Computed values

alpha-cristobalite SiO2 (101) surface carrying 4.9 × 10¹⁴ single silanols/cm², band of the O-H stretch of weakly hydrogen-bonded OH bonded to Si (the higher in wavenumber of 2 such; 3 modes per cell) at the reacting site after the step O-SiMe3* + [AlMe2(OiPr)]2 → O-Al2Me3(OiPr)2* + SiMe4 (earlier: SiMe3(NMe2) binds at O-H and loses NMe2 as HNMe2), in-plane cell area of 1.6 nm²; rev-vdW-DF2 (remark: not checked against measurements; the product may have lower forms); IR intensity per cell with the field normal to the surface 72 km/mol
β-Si3N4(0001) (NH2: 6.0 nm⁻², NH: 6.0 nm⁻²), band of the C-C stretch of CH2 bonded to C and Ru (mixed with the umbrella of CH3 bonded to C; scissor of CH2 bonded to C and Ru; the higher in wavenumber of 2 such; one mode per cell) at the reacting site after the step Ru(dmbd)(CO)3 → Ru(dmbd)(CO)2* + CO (dmbd = 2,3-dimethylbutadiene), in-plane cell area of 1.5 nm²; r²SCAN+rVV10 (remark: not checked against measurements; the product may have lower forms); IR intensity per cell with the field normal to the surface 0.1 km/mol